Task: estimate the SG4 result for a neutral Ge-site vacancy (site 4 of 13) in Sn3Ge13 [Cm, #8] (48 atoms/cell).
Answer: density of states within about 0.4 eV of the Fermi energy 0.162 states/eV per atom

Task: estimate the DFT (r2SCAN) result for a neutral As-site vacancy (site 1 of 2) in BiLa4As2Se [P2/m, #10] (32 atoms/cell).
Answer: density of states within about 0.4 eV of the Fermi energy 0.415 states/eV per atom

Q: What does DFT-PBEsol give for neutral Cu on the Ga site in Ga2Cu5Au [I4/mmm, #139] (32 atoms/cell)?
A: The density of states within about 0.4 eV of the Fermi energy is 0.308 states/eV per atom.

Task: estimate the SG4 result for a Ca atom occupying a Sr lattice site in SnAl3Sr2 [R-3m, #166] (substituted fraction x = 1/8).
Answer: density of states within about 0.4 eV of the Fermi energy 0.425 states/eV per atom

Task: estimate the r2SCAN+D3(BJ)-ATM result for neutral Ti on the Nb site in Al2Nb2Ti3C3 [R-3m, #166] (40 atoms/cell).
Answer: density of states within about 0.4 eV of the Fermi energy 0.343 states/eV per atom

Q: What does HLE17 give for Bi substituting for Si (next to 1 Mo, 5 Si, 2 V and 2 W) in V2WMoSi8 [P2/m] (1 in 16)?
A: The density of states within about 0.4 eV of the Fermi energy is 0.338 states/eV per atom.

Task: estimate the r2SCAN+SOC result for a two-dimensional crystal of Mo6Ta6S11NSe12.
Answer: density of states within about 0.4 eV of the Fermi energy 0.420 states/eV per atom

Task: estimate the DFT (LDA) result for a Pd atom occupying a Co lattice site in Co2MgP2 [I4/mmm, #139] (substituted fraction x = 1/10).
Answer: density of states within about 0.4 eV of the Fermi energy 0.572 states/eV per atom

Q: What does r2SCAN+D3(BJ)-ATM give for Zn substituting for Al in ZrCuAl2 [P4/mmm] (1 in 16)?
A: The density of states within about 0.4 eV of the Fermi energy is 0.399 states/eV per atom.

Q: What does DFT-PBEsol give for a neutral Pt-site vacancy (next to 4 Cu and 8 Pt) in CuPt3 [Cmmm, #65] (32 atoms/cell)?
A: The density of states within about 0.4 eV of the Fermi energy is 0.990 states/eV per atom.

Task: estimate the HLE17 result for a neutral Ti vacancy in Ba2Ti2O5 [P4/mmm] (36-atom cell).
Answer: density of states within about 0.4 eV of the Fermi energy 0.374 states/eV per atom

Q: What does DFT (r2SCAN) give for a neutral B interstitial defect in YbSi3 [I4/mmm, #139] (64 atoms/cell) (remark: doubtful)?
A: The density of states within about 0.4 eV of the Fermi energy is 0.853 states/eV per atom.

Q: What does HSE06+D3(BJ) give for a Cl atom occupying a Se lattice site (site 1 of 9) in Hf5Se9Te [P3m1, #156] (substituted fraction x = 1/27)?
A: The density of states within about 0.4 eV of the Fermi energy is 0.181 states/eV per atom.

Q: What does r2SCAN+D3(BJ) give for a neutral F-site vacancy (site 2 of 6) in AuSb2F12 [P-1, #2] (30 atoms/cell) (remark: doubtful: a label or description may not fit the structure that was computed)?
A: The density of states within about 0.4 eV of the Fermi energy is 0.194 states/eV per atom.

Q: What does mBEEF give for a neutral N interstitial defect in Ag3Au [I4/mmm, #139] (32 atoms/cell) (remark: doubtful)?
A: The density of states within about 0.4 eV of the Fermi energy is 0.304 states/eV per atom.

Q: What does SOGGA give for a Cd atom occupying an Al lattice site in Al2CuRu [Fm-3m, #225] (substituted fraction x = 1/16)?
A: The density of states within about 0.4 eV of the Fermi energy is 0.424 states/eV per atom.

Task: estimate the DFT-PBEsol result for an As atom occupying a Ge lattice site (site 2 of 3) in Pt3ZrCa2Ge4 [P-4m2, #115] (doped with 25% arsenic).
Answer: density of states within about 0.4 eV of the Fermi energy 0.431 states/eV per atom

Task: estimate the HSEsol result for a neutral Ca-site vacancy in Sc2Ca2Sb2P [I4/mmm, #139] (35 atoms/cell).
Answer: density of states within about 0.4 eV of the Fermi energy 0.360 states/eV per atom

Task: estimate the r2SCAN+rVV10 result for neutral Cu on the Al site in AlCuCr [P4/nmm, #129] (24 atoms/cell) (remark: doubtful: the cells may be in different spin or electronic states, so their differences needn't come from the stated change).
Answer: density of states within about 0.4 eV of the Fermi energy 0.323 states/eV per atom, electron spin polarization in an energy window around EF 14.68 %, total spin magnetic moment of the cell 0.781 μ_B and highest spin moment of any atom 2.169 μ_B

Q: What does DFT (r2SCAN) give for an Au atom occupying a Zn lattice site (site 1 of 2) in Zn6Ag6Sr [C2/m, #12] (substituted fraction x = 1/12)?
A: The density of states within about 0.4 eV of the Fermi energy is 0.321 states/eV per atom.

Task: estimate the MS2 result for RuTiSr2O6 [P4/mmm, #123].
Answer: density of states within about 0.4 eV of the Fermi energy 0.370 states/eV per atom

Q: What does HISS give for Zn2Ca2SiGe [P-6m2, #187] (remark: doubtful: the average over energy may be far from the value at the Fermi level itself, and can even change the other way)?
A: The density of states within about 0.4 eV of the Fermi energy is 0.159 states/eV per atom.

Q: What does HSEsol give for neutral B on the Fe site in Al2FeB2 [P4/mbm, #127] (40 atoms/cell)?
A: The density of states within about 0.4 eV of the Fermi energy is 0.159 states/eV per atom, the electron spin polarization in an energy window around EF is 0.52 %, the total spin magnetic moment of the cell is 6.881 μ_B and the highest spin moment of any atom is 1.683 μ_B.

Q: What does DFT (LDA) give for neutral Ge on the Si site in Cu2Zr2GeSiP2 [P-4m2, #115] (32 atoms/cell)?
A: The density of states within about 0.4 eV of the Fermi energy is 0.172 states/eV per atom.

Q: What does DFT (r2SCAN) give for NiRhPd3 [Cm, #8]?
A: The density of states within about 0.4 eV of the Fermi energy is 1.086 states/eV per atom, the electron spin polarization in an energy window around EF is -47.77 %, the highest spin moment of any atom is 1.209 μ_B and the alloy formation enthalpy from the I4/m parent compounds Rh4Ni and Pd4Ni is 29.61 meV/atom.

Task: estimate the hybrid DFT (HSE06) result for Nb3ZrN4 [P-6m2, #187].
Answer: density of states within about 0.4 eV of the Fermi energy 0.185 states/eV per atom

Q: What does DFT-PBEsol give for La8GeTe4S3 [R-3m, #166]?
A: The density of states within about 0.4 eV of the Fermi energy is 0.479 states/eV per atom.

Q: What does r2SCAN+rVV10+SOC give for Mo3Cs2As3 [P-6m2, #187]?
A: The density of states within about 0.4 eV of the Fermi energy is 0.510 states/eV per atom.

Q: What does r2SCAN+D3(BJ) give for a neutral Ba-site vacancy in Ca3SrBa4 [P4/mmm, #123] (32 atoms/cell)?
A: The density of states within about 0.4 eV of the Fermi energy is 1.540 states/eV per atom.

Task: estimate the HISS result for a Cl atom occupying a Te lattice site in Zr5Te4 [I4/m, #87] (substituted fraction x = 1/12).
Answer: density of states within about 0.4 eV of the Fermi energy 0.477 states/eV per atom

Q: What does hybrid DFT (HSE06) give for a neutral Au vacancy (site 1 of 5) in PtAu15 [P-6m2] (32-atom cell)?
A: The density of states within about 0.4 eV of the Fermi energy is 0.251 states/eV per atom.

Q: What does DFT (LDA) give for CoZrSi3 [Cmmm, #65]?
A: The density of states within about 0.4 eV of the Fermi energy is 0.330 states/eV per atom.